Simulation summary

Task: estimate the GW (G0W0@PBE) result for beryllium telluride (BeTe) [F-43m, #216].
Answer: calculated band gap 2.69 eV
Experimentally, it has a band gap of 2.8 eV (zinc blende, 300 K, indirect, optical reflection).

Task: estimate the PBEsol result for AlB2-type niobium diboride (uniaxially strained by +1% along [11-20]).
Answer: unit cell dimension c 3.276 Å, crystal density 6.929 g/cm^3, mean NN distance 1.998 Å, minimum first-shell coordination distance d_min of Nb 2.423 Å, maximum distance from Nb to its first-shell neighbors 2.434 Å and average strain perpendicular to the loading direction -0.223 %
Experimentally, unstrained NbB2 (hexagonal, P6/mmm) has a density of 6.97 g/cm³. Experimentally, unstrained NbB2 (ε, hexagonal, P6/mmm) has a = 3.089, c = 3.303 Å.

Q: What does PBEsol give for MgBNi3 [Pm-3m, #221]?
A: The K0 is 166 GPa.

Q: What does PBEsol give for zinc selenide (ZnSe) (-2% (001) biaxial strain)?
A: The calculated band gap is 1.24 eV.
Measurements on unstrained ZnSe (sphalerite, F-43m) find a band gap of 2.58 eV (at Γ).

Task: estimate the MS2 result for cassiterite (tin dioxide) (-0.5% (001) biaxial strain).
Answer: effective mass of electrons 0.19 m_0
Experimentally, unstrained SnO2 (P42/mnm) has an electron mass of 0.3 m_e (density-of-states).

Task: estimate the MACE-MPA-0 (machine-learned potential) result for ZrNbSi [P3m1].
Answer: K0 100 GPa

Task: estimate the PBEsol result for sodium indate (NaInO2) [R-3m, #166].
Answer: effective mass of electrons 0.24 m_0

Task: estimate the PBEsol result for NiPdSi4 [P4/mmm, #123].
Answer: formation energy per atom -0.35 eV atom⁻¹

Q: What does PBE give for rock-salt lithium chloride [Fm-3m, #225] (+3.6% biaxial (001) strain at constant perpendicular cell length)?
A: The effective mass of electrons is 0.47 m_0.

Q: What does MACE-MPA-0 (machine-learned potential) give for AlCu2Mo [F-43m, #216] (remark: without LO-TO splitting)?
A: The highest phonon wavenumber at q = 0 (without LO–TO splitting) is 312 1/cm.

Task: estimate the PBEsol result for AlWZrC [P-6m2, #187].
Answer: mean atomic volume 14.7 Å^3/atom

Task: estimate the r²SCAN result for Zr2Ga [I4/mcm].
Answer: N(E) within ~0.2 eV of EF 0.889 states/eV per atom, orientationally averaged unscreened plasma frequency 4.118 eV, Drude ħω_p (ab-plane component) 3.588 eV, c-axis unscreened plasma energy 5.012 eV, ρ0λ averaged over transport directions 12.27 10⁻¹⁶ Ω m² and (ρλ)_ab 14.99 10⁻¹⁶ Ω m²

Q: What does PBEsol give for GaSrSiH [P3m1, #156] (remark: doubtful: the gap is so narrow that the bands may be inverted)?
A: The hole conductivity effective mass (directional harmonic mean) is 0.517 m_0.

Task: estimate the PBEsol result for B1 barium telluride (+2% (110) biaxial strain).
Answer: hole conductivity effective mass (directional harmonic mean) 0.368 m_0, Hill shear modulus 17.04 GPa, VRH-averaged elastic modulus E 42.67 GPa, energy difference ΔE with respect to the unstrained lattice 5.741 meV atom⁻¹ and mean in-plane stress σ∥ (positive = tensile) 1.111 GPa

Q: What does PBE+SOC give for hexagonal hafnium diboride (shear strain of +4.5% between the [1-100] and [11-20] directions)?
A: The calculated band gap is 0.00 eV.
Experiment gives unstrained HfB2 (P6/mmm) a band gap of 0 eV (a metal, no gap).

Task: estimate the HSE06@PBE result for 2H-SiC [P63mc] (-2.25% biaxial strain in the (10-10) plane, other dimensions held).
Answer: calculated direct band gap 5.038 eV
As measured, unstrained SiC (3C, F-43m) has a smallest direct gap of 6.0 eV (298 K).